DFT results

Within transition-state theory on optB88-vdW//r²SCAN+rVV10, the reaction [CHO2]* + MoCl5 → Cl* + [CHO2]MoCl4* at a full inhibitor layer of HCOOH (bound by HCOOH → CHO2* + ½ H2; 7.4 per nm²) on bare tungsten(110) (supercell area 1.48 nm², p_gas = 10 Pa) (remark: not checked against measurements; the product can fall back, so it assumes a further step that takes 1 s; with estimated vibrations) is found to have a log10 of the net turnover frequency in s⁻¹ at 250 °C, neglecting competing reactions of -5.4, a log10 of the net turnover frequency in s⁻¹ at 400 °C, neglecting competing reactions of -4.8 and a log10 of the net turnover frequency in s⁻¹ at 550 °C, neglecting competing reactions of -6.3.

Within ωB97M(2) with measured sublimation enthalpies and rev-vdW-DF2's formation energy of the solid, the reaction Co(tmeda)Cl2(g) + 8 SiH2Cl2(g) → CoSi2(s) + tmeda(g) + 6 SiHCl3(g) + 5 H2(g) (tmeda: tetramethylethylenediamine) (remark: the same calculation in ωB97M-V missed its lab check) is found to have an enthalpy of reaction at 298 K of -2.03 eV.

Within r²SCAN+rVV10, the reaction Si3H8(g) → Si2H5* + SiH3* (dissociative adsorption; the two halves go to facing atoms of two dimer rows) at whichever two nearby dimer atoms give the lowest path (bare Si and bare Si) on clean Si(001)-2×1 (2.36 nm² cell) (remark: its electronic state is in doubt) is found to have a Si-Si distance at the transition state (a bond that the reaction forms, shorter of two) of 2.63 Å, a Si-Si distance at the transition state (a bond that the reaction forms, longer of two) of 2.70 Å, a transition-state interatomic distance of the Si–Si bond broken in the reaction of 2.59 Å and a lower bound on the imaginary mode frequency at the first-order saddle point of 391 cm^-1.

Within optB88-vdW//rev-vdW-DF2, CH2CHCH2 adsorbed on the Ir(211) surface (remark: the same calculation in rev-vdW-DF2 missed its lab check) is found to have a formation energy (reference species: CH4(g), H2(g)) of 0.83 eV.

cyclopentadienyl adsorbates on rhodium (111) (1.57 nm² surface supercell) was studied in rev-vdW-DF2 (remark: not checked against measurements), where its average formation energy per adsorbed species at 0.6 per square nanometre, relative to CH4 and H2 in the gas phase equals 3.55 eV, its average formation energy per adsorbed species at 1.3 per square nanometre, relative to CH4 and H2 in the gas phase equals 3.61 eV, its average formation energy per adsorbed species at 1.9 per square nanometre, relative to CH4 and H2 in the gas phase equals 3.67 eV, its average formation energy per adsorbed species at 2.5 per square nanometre, relative to CH4 and H2 in the gas phase equals 3.73 eV and its average formation energy per adsorbed species at 3.2 per square nanometre, relative to CH4 and H2 in the gas phase equals 4.18 eV.

Within PBE0-D3(BJ)//ωB97X-D3(BJ), the gas-phase dissociative electron attachment e⁻ + GeH(OH) → Ge(OH) + H⁻ (remark: not checked against measurements) is found to have a thermochemical threshold at 0 K of 2.17 eV.

A Cl atom (bonded to O and Zn of the surface) of reacted Cl2 (split into Cl (on Zn) and Cl (on O and Zn)) on bare a-InGaZnO4 (areal coverage of 0.86 per square nanometer) was studied in PBEsol ΔSCF on r²SCAN+rVV10 geometries (remark: not checked against measurements; one small patch, and a learned potential made the glass; other products may be lower; less sure, as electrons probably drifted into a level that the hole pulls down), where its Cl 2p3/2 binding energy minus that of Cl bonded to Cl in gaseous Cl2 equals -1.08 eV.

The reaction B-O + NH3 → B-NH2 + H-O of one molecule with one B-O bond in borophosphosilicate glass with three B and two P to 14 Si (modelled as Si28B6P4O75) (at one 1.38 Å bond picked for a low transition state, with the attacked B bonded to 3 O, and the leaving O to 1 B and 1 P at an angle of 140° to the bond, with the molecule beside it, before it reacts) was studied in r²SCAN+rVV10 (remark: the glass is a bond-switching model), where its QTAIM charge of the attacked B center equals 2.43 e, its partial charge (Bader) on the leaving O equals -1.58 e, its Bader charge of the molecule-derived N equals -1.37 e and its Bader charge of the transferred hydrogen equals 0.47 e.

Within PBEsol, magnesium-doped TiO2 anatase with interstitial hydrogen (1 Mg in place of Ti and 2 H_int in 16 formula units) (lowest-energy config. found, stress σ = 0, s.g. P1, ideal anatase axes a ≤ b) (remark: the same calculation in r2SCAN+rVV10 missed its lab check) is found to have a soft-mode frequency ω_s in the a direction of 250 cm^-1, a frequency of the b-polarised soft phonon of 248 cm^-1, a soft-mode frequency ω_s in the c direction of 319 cm^-1, a proportion of the ionic dielectric response along a arising from the soft phonon of 0.27, a soft-mode fraction of the ionic dielectric tensor component ε_ion,bb of 0.21 and a Δε_soft/ε_ion along c of 0.17.

trisilylamine adsorbed on bare monoclinic HfO2(-111) (coverage 0.76 per nm², reacted: split into SiH3 (on O) and Si2NH6 (on Hf), 1 Si-N bond opened) was studied in rev-vdW-DF2//r²SCAN+rVV10 (remark: not checked against measurements; other products may be lower), where its energy change on reactive adsorption of the gas-phase molecule (negative if exothermic) equals -2.24 eV.

Within r2SCAN, a monovacancy in Mo in No. 229 is found to have an Ω_rel (supercell size: 216 sites) of -6.3 Å3 and a distance from the vacancy to the nearest Mo atom of 2.71 Å.

the N + La system (two neutral atoms in free space) (ΔE = E_pair − ΣE_atom, lowest electronic state identified) was studied in scalar-relativistic PBE0 (remark: not checked against measurements), where its pair potential V(r) at r = 0.5 Å equals 775.3 eV, its pair potential V(r) at r = 0.6 Å equals 440.2 eV, its pair potential V(r) at r = 0.7 Å equals 266.3 eV, its pair potential V(r) at r = 0.8 Å equals 165.4 eV, its pair potential V(r) at r = 0.9 Å equals 100.4 eV and its pair potential V(r) at r = 1 Å equals 57.76 eV.

cyclo[C(CHCH)CH(O)CHCHCHCH](ads) + O(ads) → cyclo[C(CHC)CH(O)CHCHCHCH](ads) + OH(ads) on Ru(10-11) was studied in optB88-vdW//rev-vdW-DF2 (remark: not checked against measurements), where its reaction energy for separately adsorbed reactants and products equals 0.20 eV.

An O atom (bonded to 2 In and 2 Zn; 2.89 Å from the defect) at interstitial H (charge +1; as a hydroxyl; nearest metals Zn at 2.7 Å, In at 2.7 Å, In at 2.9 Å, Zn at 3.0 Å and In at 3.2 Å) in amorphous InZnO_x (In/Zn = 2/1) was studied in LAK on r²SCAN geometries (remark: such values missed their lab check; a learned potential made the glass), where its ¹⁷O C_Q equals -1.15 MHz.

the cleavage of the Si–O bond by HF in water for the Si(OSiH3)2F-OSiH3 cluster model of SiO2 (explicit solvation by 3 further H2O, 1 mol dm⁻³ etchant, by an associative mechanism) was studied in r²SCAN-D4/SMD//B3LYP-D4 (remark: this method missed its lab check), where its free energy of the pre-reaction complex with respect to the isolated reactants at 25 °C equals 28.4 kJ/mol, its G(TS1) − G(separated reactants) for Si–F bond formation with H transfer at 25 °C equals 35.8 kJ/mol, its G_rel of the intermediate (adduct, 25 °C, separated reactants as reference) equals 23.2 kJ/mol, its ΔG_TS2 (Si-O breaking + H transfer, T = 25 °C, relative to the free reactants) equals 46.0 kJ/mol and its G_rel of the product complex (25 °C, reference: infinitely separated reactants) equals 27.3 kJ/mol.

Within unimolecular rate theory on ωB97M(2)//PBE0-D3(BJ), gaseous HfF4 (10 Pa in 100 Pa of N2) (remark: the same calculation in ωB97M-V missed its lab check on main-group rates; faster routes may be missing) is found to have a log10(k_max / s⁻¹) for total one-step unimolecular decomposition at 100 °C, with k_max an upper bound of -76.3, a log10(k_max / s⁻¹) for total one-step unimolecular decomposition at 200 °C, with k_max an upper bound of -55.4, a log10(k_max / s⁻¹) for total one-step unimolecular decomposition at 300 °C, with k_max an upper bound of -42.7 and a log10(k_max / s⁻¹) for total one-step unimolecular decomposition at 400 °C, with k_max an upper bound of -33.9.